Computed values

[r2SCAN meta-GGA] hexagonal scandium zinc tin nitride Sc₄ZnSnN₂ [P6̄m2, #187]: ε1 at 633 nm = -1.5, imaginary part of the dielectric constant at a wavelength of 633 nm = 12
[r2SCAN meta-GGA] La6MgGe2S14 [P3]: electron effective mass = 1.10 m₀
[r2SCAN meta-GGA] monoclinic lithium scandium neptunium selenide Li₃ScNp₂Se₆ [C2/m, #12]: electron effective mass = 0.42 m₀
[r2SCAN+rVV10] tetragonal dysprosium zirconium antimonide DyZrSb [I4/mmm, #139]: EFG Vzz (Zr) = 1.10 ×10²¹ V/m², η of the EFG at Zr = 0.76, Zr quadrupolar coupling magnitude = 4.67 MHz, maximum zirconium nuclear quadrupole resonance (NQR) frequency = 1.28 MHz, EFG Vzz (Sb) = 2.23 ×10²¹ V/m², η of the EFG at Sb = 0.03
[r2SCAN+rVV10 shifted to the HSE06 gap] ZrS4Cl6 [P-1]: static refractive index n(0) = 2.31, electronic part of the relative permittivity (εel) = 5.34, real refractive index (589 nm) = 2.70, static electronic birefringence = 0.553, birefringence at 589 nm = 0.843, direct absorption edge (α = 1 μm⁻¹) = 2.23 eV
[r2SCAN meta-GGA] tetragonal CaPd₄Zn₈ intermetallic [I4/mmm, #139]: interband contribution to ε2 at 3 eV = 7.9, interband contribution to ε2 at 5 eV = 5.4
[r2SCAN meta-GGA] NaPt2Se3 [P63mc]: distance to the convex hull = 0.0 meV/atom, cohesive energy of the solid = 4.02 eV atom⁻¹, density ρ = 7.84 g cm⁻³, formation energy per atom including spin-orbit coupling = -0.658 eV atom⁻¹
[r2SCAN shifted to the HSE06 gap] tetragonal ordered Cd₀.₂Zn₀.₈O [I4̄m2, #119]: static refractive index n(0) = 2.06, electronic part of the relative permittivity (εel) = 4.25, real refractive index (589 nm) = 2.36, static electronic birefringence = 0.020, birefringence at 589 nm = 0.086, direct absorption edge (α = 1 μm⁻¹) = 1.90 eV